Computed values

rVV10 gives a Sc_W center (site 2 of 2) in Nb₂W₂S₇Te (P3m1, #156) (sublattice concentration 1/6) a mean density of states in a window of roughly ±0.4 eV centred on EF of 0.556 states/eV per atom.
HSE06 predicts that InAlN₂ (100) (Pna2₁, #33) (8.6 Å slab) has a mean distance to the closest neighbouring atom of 1.887 Å, a z_max − z_min of the slab's atomic positions of 6.796 Å and a minimum distance between any two atoms of 1.755 Å.
PBEsol predicts that Ti₃RhCo₂Ir₆ (P2/m, #10) has a polycrystalline shear modulus in the Voigt-Reuss-Hill approximation of 161.2 GPa, a modulus of elasticity (Hill average) of 409.8 GPa, an ω_max(Γ) of the simulation cell of 288.6 cm^-1, an enthalpy of mixing ΔH_mix from the P2/m end members Ti₃RhCo₈ and Ti₃RhIr₈ of -8.370 meV per atom, a Poisson's ratio from the Hill-averaged bulk and shear moduli of 0.271 and a longitudinal wave velocity of the polycrystalline aggregate of 5.725 km s⁻¹.
HSE06 predicts that AgAl (001) (Fd3̄m, #227) (10.0 Å slab) (remark: doubtful) has a mean density of states in a window of roughly ±0.2 eV centred on EF of 0.338 states/eV per atom.
TM predicts that CoIn₂Cu₂ (Fmmm, #69) has a magnetic moment per atom of 0.30 μB per atom.
rVV10 predicts that a 2D form of MoVS₃Se (Cm, #8) (1 layer thick) has a formation energy from the elements of -0.77 eV/atom.
BLYP predicts that an Oᵢ× center in In₄Al₃Sb₇ (Cm, #8) (42-atom supercell, elemental reference states) (remark: doubtful: it includes the strain energy of another functional's geometry) has an energy of formation of -2.12 eV.
HSE06 predicts that the (100) surface of Sc4Zr5 (I4/mmm) (9.5 Å film) has a work function φ of 3.15 eV.
r²SCAN predicts that Ho2CF2 (P-3m1) has a magnetic moment per atom of 1.60 μB per atom.
MS-B86bl gives CeIrSb (010) (Pnma, #62) (4.5 Å slab) (remark: doubtful: it includes the strain energy of another functional's geometry) a surface energy per unit area of 1.01 J m⁻².
HSE06 predicts that a Zr_Bi× center in Hf₃Zr₃VBi₂ (P31m, #157) (supercell of 27 atoms) (remark: doubtful: the average over energy may be far from the value at the Fermi level itself, and can even change the other way) has a mean density of states in a window of roughly ±0.4 eV centred on EF of 0.655 states/eV per atom.
PBEsol predicts that an Al_Pt center in L12 MnPt₃ (sublattice concentration 1/24) has a mean density of states in a window of roughly ±0.4 eV centred on EF of 0.719 states/eV per atom, a spin polarisation near the Fermi level of 41.81 % and a largest on-site spin moment of 3.793 μB.